Calculated properties

According to hybrid DFT (HSE06), trigonal Bi2MgO6 [P-31m] has a density of 7.742 g/cm³, a mean distance to the nearest neighbour of 2.107 Å, a lattice constant a of 5.418 Å, a lattice constant c of 4.541 Å and a mean distance from the Bi site to its 6 nearest neighbours of 2.097 Å.

According to DFT (PBEsol), CsRbRhCl4Br2 [I-4m2] has a density of 4.019 g/cm³, a mean distance to the nearest neighbour of 2.621 Å, a lattice constant a of 7.306 Å, a lattice constant c of 9.642 Å and a mean distance from the Rh site to its 6 nearest neighbours of 2.364 Å.

At the DFT (PBEsol) level, orthorhombic CuGa3 [Cmmm] shows a density of 7.261 g/cm³, a mean distance to the nearest neighbour of 2.614 Å, a lattice constant a of 5.228 Å, a lattice constant b of 7.637 Å, a lattice constant c of 3.124 Å and a mean distance from the Cu site to its 12 nearest neighbours of 2.817 Å.

According to DFT (PBEsol), rhombohedral O3RuV [R-3] has a density of 6.709 g/cm³, a mean distance to the nearest neighbour of 1.957 Å, a lattice constant a of 5.049 Å, a lattice constant c of 13.45 Å and a mean distance from the V site to its 6 nearest neighbours of 1.991 Å.

At the DFT (r2SCAN) level, trigonal CInNbTi [P-3m1] shows a density of 7.210 g/cm³, a mean distance to the nearest neighbour of 2.371 Å, a lattice constant a of 3.151 Å, a lattice constant c of 14.33 Å and a mean distance from the Ti site to its 3 nearest neighbours of 2.130 Å.

According to DFT (r2SCAN), LaY4 [Cmmm] has a density of 4.814 g/cm³, a mean distance to the nearest neighbour of 3.419 Å, a lattice constant a of 5.571 Å, a lattice constant b of 17.05 Å, a lattice constant c of 3.592 Å and a shortest distance from Y to another atom of 3.235 Å.

According to DFT (r2SCAN), trigonal C6MoNb2Ta3 [P3m1] has a density of 11.22 g/cm³, a mean distance to the nearest neighbour of 2.221 Å, a lattice constant a of 3.152 Å, a lattice constant c of 15.43 Å and a mean distance from the Mo site to its 6 nearest neighbours of 2.215 Å.

According to DFT (r2SCAN), monoclinic O5RuW [C2/c] has a density of 7.028 g/cm³, a mean distance to the nearest neighbour of 1.879 Å, a lattice constant a of 8.323 Å, a lattice constant b of 6.327 Å, a lattice constant c of 7.283 Å and a β of the conventional cell of 115.9 °.